First-principles data

hydroxylated α-cristobalite SiO2(101) (single silanols, 4.9 OH/nm²), band of the wag of CH2 bonded to two C (mixed with the C-C stretch of CH2 bonded to two C; C-C stretch of CH bonded to two C and Ir; the lower in wavenumber of 2 such; one mode per cell) at the reacting site after the step O-H* + Ir(MeCp)(chd) → O-Ir(chd)* + MeCpH (chd = 1,3-cyclohexadiene), supercell cross-section 1.6 nm² / rev-vdW-DF2 (remark: such values missed their lab check in r2SCAN+rVV10; the product may have lower forms) / harmonic wavenumber: 1251 cm-1